DFT results

When a Si atom (bonded to 1 H at 1.46 Å and 3 O at 1.60 to 1.63 Å; 4.8 Å into the amorphous SiO2 from the interface) in a stack of SiO2 on Si(111) is calculated with HSE06 ΔSCF (remark: atoms' shifts narrowly missed their lab check; one small model of the interface; the frozen core made Si's shifts 12% too large in test molecules; includes this model's interface dipole), the core-level Si 2p binding-energy shift (relative to the mean line inside the Si) is 3.16 eV.